{"formula": "Cu(110) (clean surface)", "case": "surface Cu atom (bonded to 7 Cu, and to Al of the adsorbate; level with the adsorbate-free surface's top heavy atom; one of 2 alike) beside the adsorbed product of the step AlMe3 → AlMe2* + Me*, coverage 0.93 per nm²", "xc": "r²SCAN on r²SCAN+rVV10 geometries", "remark": "the product may have lower forms", "Bader charge of Cu (ground state) [e]": 0.00, "Bader charge of Cu (with the core hole, counting its charge) [e]": 0.49, "range of the initial-state Cu 2p3/2 shifts over the like atoms (highest less lowest) [eV]": 0.12}
{"formula": "Ag", "sg": "Fm-3m", "case": "Cu on Ag's site at the intrinsic stacking fault on (111)", "xc": "r²SCAN (VASP)", "Bader charge of Cu (on the site nearest the fault plane) [e]": 0.1, "shortest Cu-Ag distance (on the site nearest the fault plane) [Å]": 2.850, "displacement of Cu off its site (on the site nearest the fault plane) [Å]": 0.01, "Bader charge of Cu (far from the fault) [e]": 0.1, "shortest Cu-Ag distance (far from the fault) [Å]": 2.853, "displacement of Cu off its site (far from the fault) [Å]": 0.00}
{"formula": "bare Cu2O(111)", "case": "surface Cu atom (bonded to O, and to C of the adsorbate; 0.5 Å below the adsorbate-free surface's top heavy atom) beside intact adsorbed Mo(CO)6, coverage 0.81 per nm²", "xc": "r²SCAN on r²SCAN+rVV10 geometries", "remark": "another termination may be more stable; the surface is metastable, as it has a lower form; partly dissociated, with a bond stretched by over 18%; includes a rearrangement of the slab; a bond of the surface opens", "Bader charge of Cu (ground state) [e]": 0.45}